First-principles data

Formula; Space group; Case; Theory; Remark; Result
wurtzite AlN; P63mc; Ca on Al's site next to O on N's site, charge +1, spin 1/2, about C1 symmetry, nucleus: Al with 4 N at 1.86 to 1.91 Å, 1.91 Å from the atom with the most spin; PBEsol on HSE06 geometries; -; "quadrupole coupling eQVzz/h of ²⁷Al 5.40 MHz; net spin on the atom (in its Voronoi cell) -0.001 electrons"
theta-aluminum(III) oxide; -; Hf–F complex (Hf_Al–F_O), charge -1, spin 1/2, on the O site with 3 Al at a mean 1.83 Å and the Al site with 6 O at a mean 1.93 Å, about C1 symmetry, nucleus: Al with 3 O at 1.80 to 1.89 Å, 2.8 Å from the atom with the most spin; hybrid DFT (HSE06); -; "quadrupole coupling eQVzz/h of ²⁷Al -11.9 MHz; field-gradient asymmetry η 0.86; net spin on the atom (in its Voronoi cell) 0.086 electrons; net s spin on the atom (in its PAW sphere) 0.002 electrons; net p spin on the atom (in its PAW sphere) 0.012 electrons; net d spin on the atom (in its PAW sphere) 0.008 electrons"
ordered Hf0.5Zr0.5O2; Pc; Ga–Al complex (Ga_Hf–Al_Zr), polar orthorhombic phase, Hf and Zr in alternate (001) planes, charge -1, spin 1/2, about C1 symmetry, nucleus: Al with 6 O at 1.92 to 2.00 Å, part of the defect, 1.95 Å from the atom with the most spin; r²SCAN on HSE06 geometries; this charge is never the stable one; "quadrupole coupling eQVzz/h of ²⁷Al 2.73 MHz; net spin on the atom (in its Voronoi cell) -0.008 electrons"
m-zirconium(IV) oxide; -; Cl–Al complex (Cl_O–Al_Zr), charge +1, spin 1/2, on the O site with 3 Zr at a mean 2.09 Å, about C1 symmetry, nucleus: Al with 5 O at 1.81 to 2.04 Å and 1 Cl at 2.31 Å, part of the defect, 3.16 Å from the atom with the most spin; hybrid DFT (HSE06); this charge is never the stable one; "quadrupole coupling eQVzz/h of ²⁷Al -4.15 MHz; field-gradient asymmetry η 0.82; net spin on the atom (in its Voronoi cell) -0.001 electrons"
disilicon dinitride oxide; Cmc21; Al–Al complex (Al_Si–Al_Si), charge 0, spin 1, about C1 symmetry, nucleus: Al with 1 O at 1.70 Å and 3 N at 1.81 to 1.87 Å, part of the defect, 1.87 Å from the atom with the most spin; DD-PBE0 on HSE06 geometries; -; "quadrupole coupling eQVzz/h of ²⁷Al 6.79 MHz; net spin on the atom (in its Voronoi cell) -0.003 electrons"
diamond (carbon); -; Al–Al complex (Al_C–Al_C), charge +1, spin 1/2, about Cs symmetry, nucleus: Al with 6 C at 1.86 to 2.30 Å and 1 Al at 2.19 Å, part of the defect, 1.94 Å from the atom with the most spin; r²SCAN on HSE06 geometries; -; "quadrupole coupling eQVzz/h of ²⁷Al -12.7 MHz; net spin on the atom (in its Voronoi cell) 0.043 electrons"